Calculated properties

We ran HSE06 on substitutional iron on the silicon site (Fe$_\text{Si}$) in 4H-silicon carbide (4H polytype, charge +2, spin 1, on the hexagonal site of Si, about C3v symmetry, nucleus: C with 4 Si at 1.87 to 1.90 Å, 3.61 Å from the atom with the most spin, mean of 9 alike) (remark: may be spin-contaminated) and found that its A(¹³C) principal value (smallest in magnitude) is -0.12 MHz, its A(¹³C) principal value (second largest in magnitude) is 0.20 MHz, its principal ¹³C hyperfine coupling constant of largest magnitude is 1.82 MHz and its part of the ¹³C hyperfine constant a$_{iso}$ due to core-electron spin polarization is 0.17 MHz. We ran HSE06 on a carbon–carbon defect pair (C$_\text{i}$–C$_\text{i}$) in cubic diamond (carbon) (charge +1, spin 1/2, about C2h symmetry, nucleus: C with 4 C at 1.33 to 1.54 Å, 1.33 Å from the atom with the most spin, mean of 4 alike) and found that its A(¹³C) principal value (smallest in magnitude) is -6.78 MHz, its A(¹³C) principal value (second largest in magnitude) is -11.0 MHz, its principal ¹³C hyperfine coupling constant of largest magnitude is -15.4 MHz and its part of the ¹³C hyperfine constant a$_{iso}$ due to core-electron spin polarization is -0.50 MHz.